{"formula": "Nb", "sg": "Im-3m", "case": "at 6 GPa", "xc": "DFT (r2SCAN)", "density of states within about 0.2 eV of the Fermi level [states/eV per atom]": 1.411, "mean Fermi velocity [10⁵ m/s]": 6.023}
{"formula": "hcp Hf", "sg": "P63/mmc", "case": "+3% shear strain between [0001] and [11-20]", "xc": "DFT (r2SCAN)", "density of states within about 0.2 eV of the Fermi level [states/eV per atom]": 0.680, "mean Fermi velocity [10⁵ m/s]": 4.467, "Drude plasma energy (mean over directions) [eV]": 4.250, "resistivity times mean free path, ρλ (mean over directions) [10⁻¹⁶ Ω m²]": 14.08, "energy relative to the unstrained cell [meV/atom]": 4.000, "shear stress [GPa]": 1.862}
{"formula": "Ti₂AlN MAX phase", "case": "+2.4% (0001) biaxial strain", "xc": "DFT (PBE)", "density of states within about 0.2 eV of the Fermi level [states/eV per atom]": 0.485}
{"formula": "TaNb₂C₃", "sg": "P3̄m1", "xc": "DFT (LDA)", "density of states within about 0.2 eV of the Fermi level [states/eV per atom]": 0.319}
{"formula": "HfAu₂Ga", "sg": "Fm3̄m", "xc": "DFT (PBEsol)", "density of states within about 0.2 eV of the Fermi level [states/eV per atom]": 0.347, "mean Fermi velocity [10⁵ m/s]": 7.974, "elastic constant C11 [GPa]": 148.4, "elastic constant C12 [GPa]": 152.3, "elastic constant C44 [GPa]": 35.98}
{"formula": "ε-HfH₂", "case": "+1.6% (001) biaxial strain", "xc": "RPBE", "density of states within about 0.2 eV of the Fermi level [states/eV per atom]": 0.166, "mean Fermi velocity [10⁵ m/s]": 5.088, "energy relative to the unstrained cell [meV/atom]": 2.110, "mean in-plane stress, positive in tension [GPa]": 2.863}
{"formula": "NaTaP₂", "sg": "R3̄m", "xc": "DFT (PBEsol)", "density of states within about 0.2 eV of the Fermi level [states/eV per atom]": 0.353, "mean Fermi velocity [10⁵ m/s]": 4.830}
{"formula": "hexagonal close-packed Zn", "case": "pressurized to 5 GPa", "xc": "BLYP", "density of states within about 0.2 eV of the Fermi level [states/eV per atom]": 0.210, "mean Fermi velocity [10⁵ m/s]": 13.54, "Drude plasma energy (mean over directions) [eV]": 8.906, "Drude plasma energy (in the basal plane) [eV]": 8.587, "Drude plasma energy (along c) [eV]": 9.511, "resistivity times mean free path, ρλ (mean over directions) [10⁻¹⁶ Ω m²]": 9.691, "experiment": "Zn (P63/mmc) at ambient pressure: plasma energy = 10.01 eV, plasma energy = 10 eV"}
{"formula": "YB₆", "sg": "Pm3̄m", "case": "in the LaB₆ lattice", "xc": "TPSS", "density of states within about 0.2 eV of the Fermi level [states/eV per atom]": 0.126}
{"formula": "TiNbN2", "sg": "P-6m2", "xc": "WC", "density of states within about 0.2 eV of the Fermi level [states/eV per atom]": 0.616, "mean Fermi velocity [10⁵ m/s]": 2.436}
{"formula": "perovskite-type Sc₃InB", "xc": "DFT (PBEsol)", "density of states within about 0.2 eV of the Fermi level [states/eV per atom]": 0.955, "shear modulus (Hill average) [GPa]": 57.07, "Young's modulus (Hill average) [GPa]": 139.1, "elastic constant C11 [GPa]": 168.3, "elastic constant C12 [GPa]": 39.62, "elastic constant C44 [GPa]": 52.69}
{"formula": "beta-LiAl", "case": "biaxially strained by +2% in the (001) plane, cell otherwise fixed", "xc": "DFT (PBE)", "density of states within about 0.2 eV of the Fermi level [states/eV per atom]": 0.183, "mean Fermi velocity [10⁵ m/s]": 5.705, "Drude plasma energy (mean over directions) [eV]": 3.051, "Drude plasma energy (in the basal plane) [eV]": 3.189, "Drude plasma energy (along c) [eV]": 2.756, "resistivity times mean free path, ρλ (mean over directions) [10⁻¹⁶ Ω m²]": 32.52}
{"formula": "D022 TaAl₃", "sg": "I4/mmm", "xc": "DFT (PBEsol)", "density of states within about 0.2 eV of the Fermi level [states/eV per atom]": 0.157, "mean Fermi velocity [10⁵ m/s]": 3.499, "Drude plasma energy (mean over directions) [eV]": 1.980, "Drude plasma energy (in the basal plane) [eV]": 1.931, "Drude plasma energy (along c) [eV]": 2.073, "resistivity times mean free path, ρλ (mean over directions) [10⁻¹⁶ Ω m²]": 50.06}
{"formula": "SrZn₂Sb₂", "sg": "P3̄m1", "xc": "PBE+D3(BJ)", "remark": "doubtful", "density of states within about 0.2 eV of the Fermi level [states/eV per atom]": 0.038}
{"formula": "CuRu₃", "sg": "P4/mmm", "case": "in the CuAl₃ lattice", "xc": "DFT (PBEsol)", "density of states within about 0.2 eV of the Fermi level [states/eV per atom]": 1.470, "mean Fermi velocity [10⁵ m/s]": 3.358, "Drude plasma energy (mean over directions) [eV]": 6.321, "Drude plasma energy (in the basal plane) [eV]": 7.021, "Drude plasma energy (along c) [eV]": 4.614, "resistivity times mean free path, ρλ (mean over directions) [10⁻¹⁶ Ω m²]": 5.324}
{"formula": "hcp Cd", "sg": "P6₃/mmc", "case": "pressurized to 3 GPa", "xc": "DFT (LDA)", "density of states within about 0.2 eV of the Fermi level [states/eV per atom]": 0.243}
{"formula": "B2 YMg", "xc": "DFT (r2SCAN)", "density of states within about 0.2 eV of the Fermi level [states/eV per atom]": 1.121, "mean Fermi velocity [10⁵ m/s]": 3.433, "Drude plasma energy (mean over directions) [eV]": 4.185, "resistivity times mean free path, ρλ (mean over directions) [10⁻¹⁶ Ω m²]": 11.66}
{"formula": "B2 TiRu", "case": "biaxially strained by +1% in the (001) plane, cell otherwise fixed", "xc": "PBE+rVV10L", "density of states within about 0.2 eV of the Fermi level [states/eV per atom]": 0.272, "mean Fermi velocity [10⁵ m/s]": 6.240, "Drude plasma energy (mean over directions) [eV]": 4.669, "Drude plasma energy (in the basal plane) [eV]": 4.665, "Drude plasma energy (along c) [eV]": 4.677, "resistivity times mean free path, ρλ (mean over directions) [10⁻¹⁶ Ω m²]": 15.67}
{"formula": "Ru₂CuNi", "sg": "P3m1", "xc": "DFT (PBEsol)", "density of states within about 0.2 eV of the Fermi level [states/eV per atom]": 1.079, "mean Fermi velocity [10⁵ m/s]": 3.165, "shear modulus (Hill average) [GPa]": 104.2, "Young's modulus (Hill average) [GPa]": 274.4, "elastic constant C11 [GPa]": 425.8, "elastic constant C12 [GPa]": 192.8}
{"formula": "B32 LiGa", "case": "-3% (001) biaxial strain", "xc": "DFT (PBE)", "remark": "doubtful", "density of states within about 0.2 eV of the Fermi level [states/eV per atom]": 0.175}
{"formula": "Ag", "sg": "Fm3̄m", "case": "pressurized to 6 GPa", "xc": "DFT (PBEsol)", "remark": "doubtful", "density of states within about 0.2 eV of the Fermi level [states/eV per atom]": 0.256}
{"formula": "hcp Re", "sg": "P6₃/mmc", "case": "+3% (101̄0) biaxial strain", "xc": "DFT (PBE)", "density of states within about 0.2 eV of the Fermi level [states/eV per atom]": 0.867, "energy relative to the unstrained cell [meV/atom]": 52.02, "mean in-plane stress, positive in tension [GPa]": 17.53}
{"formula": "hexagonal HfB₂", "case": "uniaxial strain ∥ [0001]: -1.6%", "xc": "DFT (PBEsol)", "density of states within about 0.2 eV of the Fermi level [states/eV per atom]": 0.105, "Drude plasma energy (mean over directions) [eV]": 4.676, "Drude plasma energy (in the basal plane) [eV]": 4.798, "Drude plasma energy (along c) [eV]": 4.424, "resistivity times mean free path, ρλ (mean over directions) [10⁻¹⁶ Ω m²]": 22.12, "resistivity times mean free path, ρλ (in the basal plane) [10⁻¹⁶ Ω m²]": 20.84}
{"formula": "Nb2CN", "sg": "P4/mmm", "xc": "DFT (PBEsol)", "density of states within about 0.2 eV of the Fermi level [states/eV per atom]": 0.414, "mean Fermi velocity [10⁵ m/s]": 8.357, "shear modulus (Hill average) [GPa]": 190.7, "Young's modulus (Hill average) [GPa]": 479.2, "elastic constant C11 [GPa]": 565.4, "elastic constant C12 [GPa]": 278.2}
{"formula": "AlB2-type YB2", "sg": "P6/mmm", "case": "+2% uniaxial strain along [11-20], other dimensions held", "xc": "DFT (PBEsol)", "density of states within about 0.2 eV of the Fermi level [states/eV per atom]": 0.326, "mean Fermi velocity [10⁵ m/s]": 6.013, "Drude plasma energy (mean over directions) [eV]": 5.173, "resistivity times mean free path, ρλ (mean over directions) [10⁻¹⁶ Ω m²]": 11.62, "energy relative to the unstrained cell [meV/atom]": 5.436, "uniaxial stress, positive in tension [GPa]": 7.199}
{"formula": "AgCu₂Sn", "sg": "P6̄m2", "xc": "rev-vdW-DF2", "density of states within about 0.2 eV of the Fermi level [states/eV per atom]": 0.424, "mean Fermi velocity [10⁵ m/s]": 9.168}
{"formula": "HfTiCN", "sg": "P3m1", "xc": "DFT (r2SCAN)", "density of states within about 0.2 eV of the Fermi level [states/eV per atom]": 0.345, "mean Fermi velocity [10⁵ m/s]": 4.506, "shear modulus (Hill average) [GPa]": 147.8, "Young's modulus (Hill average) [GPa]": 371.2, "elastic constant C11 [GPa]": 498.4, "elastic constant C12 [GPa]": 158.2}
{"formula": "AuCu3-type YPd₃", "xc": "WC", "density of states within about 0.2 eV of the Fermi level [states/eV per atom]": 0.569, "mean Fermi velocity [10⁵ m/s]": 4.121}
{"formula": "9R Li", "sg": "R-3m", "xc": "r²SCAN+D4", "density of states within about 0.2 eV of the Fermi level [states/eV per atom]": 0.457, "mean Fermi velocity [10⁵ m/s]": 8.531}
{"formula": "B2 ScAg", "sg": "Pm3̄m", "xc": "WC", "density of states within about 0.2 eV of the Fermi level [states/eV per atom]": 0.820, "mean Fermi velocity [10⁵ m/s]": 4.481}
{"formula": "MgCu2-type ZrW₂", "case": "+0.5% (110) biaxial strain", "xc": "DFT (PBEsol)", "density of states within about 0.2 eV of the Fermi level [states/eV per atom]": 0.464, "Drude plasma energy (mean over directions) [eV]": 4.676, "resistivity times mean free path, ρλ (mean over directions) [10⁻¹⁶ Ω m²]": 14.37, "energy relative to the unstrained cell [meV/atom]": 1.015, "mean in-plane stress, positive in tension [GPa]": 1.774}
{"formula": "AlB2-type TaB₂", "case": "-1% (112̄0) biaxial strain", "xc": "DFT (r2SCAN)", "density of states within about 0.2 eV of the Fermi level [states/eV per atom]": 0.309, "mean Fermi velocity [10⁵ m/s]": 9.255, "Drude plasma energy (mean over directions) [eV]": 9.426, "resistivity times mean free path, ρλ (mean over directions) [10⁻¹⁶ Ω m²]": 5.743, "energy relative to the unstrained cell [meV/atom]": 3.802, "mean in-plane stress, positive in tension [GPa]": -6.790}